Simulation summary

| Compound | System | Method | Remark | Smallest-magnitude principal value of the ²⁹Si hyperfine tensor [MHz] | ²⁹Si hyperfine parameter A$_2$ (principal values ordered by magnitude) [MHz] | Silicon-29 hyperfine interaction along the principal axis of strongest coupling [MHz] |
|---|---|---|---|---|---|---|
| diamond cubic silicon | Au$_\text{Si}$–Cr$_\text{i}$ complex, charge 0, spin 3/2, about C3v symmetry, nucleus: Si with 4 Si at 2.32 to 2.42 Å and 1 Cr at 2.51 Å, 2.51 Å from the atom with the most spin, mean of 3 alike | DFT-HSE06 | may be spin-contaminated; sensitive to the k-mesh; the isotropic part lacks core polarization | 7.89 | 8.48 | 12.4 |
| 4H-silicon carbide | Si$_\text{C}$–F$_\text{i}$ complex, 4H polytype, charge 0, spin 1/2, on the hexagonal site of C, about Cs symmetry, nucleus: Si with 3 C at 1.84 to 1.86 Å and 1 Si at 2.24 Å, 2.24 Å from the atom with the most spin | DFT-HSE06 | this charge is never the stable one; the isotropic part lacks core polarization | -58.6 | -59.3 | -172 |